Simulation summary

Au3Cu2 in Immm, orthorhombic, (001) surface plane, t_film = 22.5 Å by hybrid DFT (HSE06) -> calculated VBM–CBM gap 0.00 eV
Ge3Si in P3m1, trigonal, As substitutional on Si (site 1 of 4), substituted fraction x = 1/12 by r2SCANh (remark: doubtful) -> total spin magnetic moment of the cell 1 μB
anti-CdCl2-type CY2 by DFT (LDA) -> average DOS within approximately ±0.4 eV of the Fermi level 0.851 states/eV per atom
BaGaPt in P213, cubic, (001) surface plane, t_film = 13.6 Å by r2SCAN+rVV10+SOC (remark: doubtful: it includes the strain energy of another functional's geometry) -> surface energy σ 0.96 J m⁻²